First-principles data

TASK on r2SCAN geometries run on Si3Ge (P-4m2) with Tl on 2.08% of the Si sites (7.5×10²⁰ cm⁻³), ordered alloy, periodic array of neutral dopants, site beside 2 Si and 2 Ge, at the undoped r2SCAN lattice, site symmetry mm2, no spin-orbit coupling (remark: not checked against measurements; another form is close in energy, and other methods may prefer it) finished: energy of the conduction valley at 0.33 of the way from Γ to Z relative to the band edge (undoped host) = 0.254 eV, change on doping in the energy of the conduction valley at 0.33 of the way from Γ to Z relative to the band edge = -0.002 eV